DFT results

DFT-LDA gives the (010) surface of In2AlPAs2 in Cm (4.1 Å film) a surface energy of 0.65 J m-2. SevenNet-l3i5 (machine-learned potential) predicts that the (11-20) BP surface in R-3m, No. 166 (4.8 Å film) has a surface energy of 1.69 J m-2. GGA-PBE gives the (100) HfZrN surface in Pmn2_1, No. 31 (6.6 Å film) a surface energy of 2.24 J m-2. vdW-DF-C09 gives the (110) surface of LuAuSn in F-43m (11.8 Å film) (remark: doubtful: it includes the strain energy of another functional's geometry) a surface energy of 1.65 J m-2. PET-OMAD-S (machine-learned potential) predicts that the (100) surface of HfSnS4 in P21 (18.6 Å film) has a surface energy of 0.50 J m-2. GGA-PBE gives the (100) surface of orthorhombic Cu2GeSe3 in Imm2 (10.1 Å film) a surface energy of 0.27 J m-2. r2SCAN+rVV10 predicts that the (100) Pd2SnGe surface in Pmn2_1, No. 31 (3.6 Å film) (remark: doubtful: it includes the strain energy of another functional's geometry) has a surface energy of 1.21 J m-2. DFT-LDA predicts that the (010) Hg4S2SeTe surface in Cm, No. 8 (8.6 Å film) (remark: doubtful: it includes the strain energy of another functional's geometry) has a surface energy of 0.35 J m-2. GGA-PBE predicts that the (11-20) CsVBr3 surface in P6_3/mmc, No. 194 (7.5 Å film) (remark: not the ground state; doubtful: it includes the strain energy of another functional's geometry) has a surface energy of 0.15 J m-2. GGA-PBEsol predicts that the (110) ReTe2 surface in Pa-3, No. 205 (9.2 Å film) has a surface energy of 0.91 J m-2. MACE-MPA-0 (machine-learned potential) gives the (001) scheelite-type CaSeO4 surface (5.8 Å film) a surface energy of 0.36 J m-2. DFT-LDA gives the (100) TaNb3V2C6 surface in C2/m, No. 12 (4.6 Å film) (remark: doubtful: it includes the strain energy of another functional's geometry) a surface energy of 3.66 J m-2. r²SCAN predicts that the (11-20) TiCrC2 surface in R-3m, No. 166 (8.8 Å film) (remark: doubtful: it includes the strain energy of another functional's geometry) has a surface energy of 2.88 J m-2. MEAM (force field) gives the (111) face-centered cubic Pd surface (8.9 Å film) a surface energy of 1.43 J m-2. In experiments on Pd (fcc, Fm-3m), the mean surface energy is 2.1 J/m². PW91 predicts that the (11-20) Y2In surface in P6_3/mmc, No. 194 (10.6 Å film) (remark: doubtful: it includes the strain energy of another functional's geometry) has a surface energy of 0.88 J m-2. WC predicts that the (100) TaReSi4 surface in C2/m, No. 12 (11.9 Å film) (remark: doubtful: it includes the strain energy of another functional's geometry) has a surface energy of 2.39 J m-2.